Calculated properties

Crystal & System & Theory & Remark & log10(k_rev/s⁻¹) at 300 °C, per site at unit coverages \\
\hline
the reaction SiH4* + F* → SiH3* + HF* on Mo(110) precovered with 10.7 F per nm² & 1.12 nm² cell & harmonic transition-state theory on optB88-vdW//rev-vdW-DF2 & the same calculation in rev-vdW-DF2 missed its lab check on clean surfaces' barriers; an adsorbed state may be short-lived; the layer rearranges into a higher form than its reference, and a lower one may exist; the layer has a lower arrangement that the search missed; the barrier may be too high, as the path starts above the reactants' lowest state; only an estimate, as no saddle converged & 0.5 \\